In$_4$AlGa$_3$S$_4$Se$_4$ (Pm) / PBE+rVV10L (remark: doubtful: it includes the strain energy of another functional's geometry) / energy of mixing from InGaSSe and InAlSSe in the Pm structure: -4.835 meV/atom